First-principles data

Crystal, Symmetry, Method, Remark, Formation energy [eV per atom]
monoclinic LaPdAuSn2, P2_1/m, DFT (r2SCAN), -, -0.79
W2Pt3Pd, Pmm2, DFT (PBEsol), -, -0.32
orthorhombic Sc3AlO6, Cmc2_1, mBEEF, doubtful: it includes the strain energy of another functional's geometry, -3.66
MnC4N6, P42/mnm, DFT (PBEsol), not the ground state, 0.28